Calculated properties

BiNaSeTe (P3m1) by AM05 => ΔHf -0.46 eV atom⁻¹
NbTi₂TaO₈ (Pmmm) by SCAN => total magnetic moment per atom 0.14 μ_B/atom
TiHfO₄ (Pc) by LDA+U => electron band mass 1.72 m_0
zincblende SiGe by DFT (LDA) => volume 20.6 A^3/atom
Ti₄CN₃ (Pm-3m) by rVV10 => calculated band gap Eg 0.00 eV
Cd₃CS (Pmmm) by SevenNet-l3i5 (machine-learned potential) => bulk modulus B 56 GPa
CrTiN₂ (P4/mmm) by optB86b-vdW => electronic DOS in a window of about ±0.2 eV centered on the Fermi energy 0.365 states/eV per atom, average electron speed at the Fermi level 5.145 10⁵ m/s, electron spin polarization in an energy window around EF -9.08 %, maximum spin magnetic moment on a single atom 2.352 μ_B
MoP (P63/mmc), started as P63/mmc by revTPSS (remark: doubtful: it includes the strain energy of another functional's geometry) => energy relative to the WC-type phase 20.88 meV atom⁻¹
ReWTaAsP₂ (Cm) by DFT (LDA) => calculated band gap Eg 0.00 eV
WNbTe₄ (P-6m2), -2% uniaxial strain along [1-100] by DFT (LDA) => electronic DOS in a window of about ±0.2 eV centered on the Fermi energy 0.605 states/eV per atom
SnBi₂ZnO₆ (R3), +0.5% uniaxial strain along [11-20] by DFT (PBEsol) => average lateral strain -0.204 %
Y₂C₂IBr, 2D slab, +2% uniaxial strain along a shortest lattice vector by DFT (PBE) => calculated band gap Eg 0.00 eV
ZnCdTe₂ (P3m1), -0.75% uniaxial strain along [11-20] by DFT (PBEsol) (remark: without LO-TO splitting) => highest Γ-point phonon frequency 176 cm^-1
Zn₃Mg₂O₅ (Imm2), +1% biaxial strain in the (001) plane by rigid-ion Morse (force field) => E_strained − E_unstrained 0.486 meV atom⁻¹, average of the two in-plane principal stresses (tension taken as positive) 0.636 GPa
Ga₆Mn₃V₂ (Pmmn) by DFT (PBE) => volume 14.7 A^3/atom
ZnP4 (P41212), -1.2% uniaxial strain along [100] by DFT (PBEsol) => unit-cell parameter c 14.43 angstrom, crystal density 3.561 g/cc, mean nearest-neighbour (NN) spacing 2.241 angstrom, minimum first-shell distance around Zn 2.492 angstrom, longest Zn–X distance (X = first-shell neighbor) 2.712 angstrom, average lateral strain 0.361 % [experimental value: unstrained ZnP4 (P41212): a = 5.015, c = 14.54 Å]